Relaxed structures from a DFT study of cleavage through a sheet of Sn on Cu sites in the (111) plane of Cu (Fm-3m); 6.03 Sn per nm² or 1 per 3 primitive cells of the plane, neutral cell, cut between atomic planes 2.06 Å apart

They can include metastable forms, forms that only their symmetry keeps from distorting, and reference structures, such as a clean host or a free molecule. Many lattices were held, and may come from another functional. Learned potentials proposed many of the starting structures, and made any amorphous part.

A slab (20 Cu and 1 Sn atoms), relaxed in r2SCAN with the first 3 atoms held:
21
Lattice="3.7901 -2.1882 0 3.7901 2.1882 0 0 0 24.9" pbc="T T F"
Cu 1.263 0.729 12.439
Cu 3.79 0.729 12.439
Cu 6.317 0.729 12.439
Cu 1.263 0.729 6.301
Cu 3.79 0.729 6.298
Cu 6.317 0.729 6.298
Cu 3.789 -0.73 8.339
Cu 2.527 1.459 8.339
Cu 5.053 1.458 8.339
Cu 0.001 0 10.388
Cu 2.526 0 10.388
Cu 5.053 -0.001 10.388
Cu 3.788 -0.729 14.496
Cu 2.528 1.459 14.496
Cu 5.053 1.456 14.496
Cu 0.009 0.005 16.551
Cu 2.517 0.005 16.551
Cu 5.053 -0.011 16.551
Cu 3.79 0.729 18.611
Cu 6.317 0.729 18.611
Sn 1.263 0.729 19.277

A periodic cell of the crystal with a sheet of the guest (Cu20Sn), relaxed in r2SCAN with its height free:
{"group": "C2/m", "cell": {"a": 4.376, "b": 7.58, "c": 14.861, "beta": 95.63}, "sites": [["Cu", "4h", 0, 0.3333, 0.5], ["Cu", "4i", 0.0702, 0.5, 0.2089], ["Cu", "4i", 0.1434, 0, 0.9304], ["Cu", "4i", 0.2125, 0.5, 0.6524], ["Cu", "8j", 0.0695, 0.1665, 0.2088], ["Cu", "8j", 0.1433, 0.3333, 0.9303], ["Cu", "8j", 0.2197, 0.1692, 0.6524], ["Sn", "2c", 0, 0, 0.5]]}
